{"compound": "La4S2TeSeH4", "space_group": "#12", "system": "biaxially strained by -1.5% in the (010) plane", "method": "DFT (PBEsol)", "volume [Å³ per atom]": 18.4}